Simulation summary

orthorhombic Pt2Zr (Pnma) | r2SCAN | bulk modulus: 204 GPa
tetragonal Ru2ScSi2 (I4/mmm) | r²SCAN+rVV10 | bulk modulus: 179 GPa
orthorhombic Sn2Ti3O8 (Pbam) | r2SCAN | bulk modulus: 30 GPa
rhombohedral InLaSe2 (R-3m) | r²SCAN+rVV10 | bulk modulus: 39 GPa
Pd5AgSn2 (Pbam) | r2SCAN | bulk modulus: 149 GPa
tetragonal In3Rh2Sb (I-4m2) | r2SCAN | bulk modulus: 102 GPa
monoclinic WTi2O7 (C2/m) | r²SCAN+U | bulk modulus: 155 GPa
monoclinic MgAg2P2S6 (C2/c) | r²SCAN+rVV10 | bulk modulus: 41 GPa
monoclinic MnK6Sb5S12 (C2) | r²SCAN+rVV10 | bulk modulus: 20 GPa
rhombohedral Nb8Al7MgSr15KO48 (R3m) | r2SCAN | bulk modulus: 177 GPa
monoclinic Al4AuNa3Si8O24 (P2) | r2SCAN | bulk modulus: 144 GPa
triclinic Sn3Sc4O12 (P-1) | r2SCAN | bulk modulus: 188 GPa